According to r²SCAN, Br migration by the interstitial mechanism in Rh (Fm-3m) (at the highest saddle for diffusion in three dimensions, Br next to 6 Rh, host Rh displaced off the lattice sites) has a lower vibrational energy ħω of Br perpendicular to the migration path (host atoms fixed) of 37 meV and a higher vibrational energy ħω of Br perpendicular to the migration path (host atoms fixed) of 43 meV.